Calculated properties

Formula & Space group & Case & Functional & Specific surface energy [J m-2] \\
\hline
CaAl₄ & I4/mmm, tetragonal & (1 0 1)-oriented surface & r²SCAN+rVV10 & 0.97 \\
ScFeAl & Amm2, orthorhombic & (2 1 1)-oriented surface & r2SCAN & 1.75 \\
In₈TiSi₇O₂₈ & Cm, monoclinic & (1 1 1)-oriented surface & r2SCAN & 1.04 \\
Ni₈GaAs₂ & Immm, orthorhombic & (1 1 0)-oriented surface, no spin & PBEsol & 1.74 \\
VMo₄Si₃ & I4/mcm, tetragonal & (1 0 1)-oriented surface & r2SCAN & 2.55 \\
infinite-layer CaCuO₂ & - & (1 0 2)-oriented surface & r²SCAN+rVV10 & 1.36 \\
Ta₅Au & Cmmm, orthorhombic & (0 1 0)-oriented surface & r2SCAN & 2.25 \\
Sr₈RhZr₇O₂₄ & P1̄, triclinic & (2 0 1̄)-oriented surface & r2SCAN & 1.25 \\
Sm2Zr2O7 & Fd-3m & (110) surface & r2SCAN & 1.40 \\
Ag₂CdGeTeSe₃ & P1, triclinic & (1 0 1)-oriented surface & r²SCAN+rVV10 & 0.42 \\
C15 ScAl₂ & Fd3̄m, cubic & (1 1 1)-oriented surface & r²SCAN+rVV10 & 1.58 \\
ordered Mn₅Sn₁.₅Si₁.₅ & P6̄2m, hexagonal & (101̄1)-oriented surface & r2SCAN & 1.06 \\